First-principles data

gas-phase reaction Al(CH3CH(CH3)O)Cl2 → AlCl2 + CH3CH(CH3)O by r2SCAN+rVV10//PBE0-D3(BJ) (remark: not checked against measurements) => reaction enthalpy at 298 K 449.9 kJ mol⁻¹
indium adatom on ruthenium (0001) by r2SCAN+rVV10 (remark: this method missed its lab check on metal adatoms) => adatom adsorption energy E_ads (gas-phase atom as zero, negative if bound) -3.522 eV
gas-phase reaction Cr(vtms)(CO)5 → Cr(vtms)(CO)4 + CO, vtms: vinyltrimethylsilane by a collision-limit estimate on ωB97M-V//PBE0-D3(BJ) (remark: not checked against measurements) => log10 of the upper-bound first-order rate constant (s⁻¹) in the high-pressure limit at 200 °C 5.2, log10 of the upper-bound first-order rate constant (s⁻¹) in the high-pressure limit at 300 °C 7.4, log10 of the upper-bound first-order rate constant (s⁻¹) in the high-pressure limit at 400 °C 8.9
cubic TiC (space group Fm-3m), Ag-for-C substitution by optB86b-vdW on r2SCAN geometries (remark: not checked against measurements) => solution energy of Ag relative to bulk Ag and diamond 5.09 eV